Computed values

Formula  Symmetry  Method  Cohesive energy with spin-orbit coupling [eV/atom]
Li3IrH6  Pnma  DFT (r2SCAN)  3.04
K4Hf5O12  P-3m1  DFT (r2SCAN)  6.45
LaY2TaO7  Cmcm  DFT (r2SCAN)  7.30
K3Pt2O4  Cmcm  DFT (r2SCAN)  3.91
Na3OsO4(OH)2  P21/m  DFT (r2SCAN)  4.19
PtN2  Pa-3  DFT (r2SCAN)  4.56
Ca2LaTaN4  Pmn21  DFT (r2SCAN)  5.83
TaO(PO4)  P4/n  DFT (r2SCAN)  6.38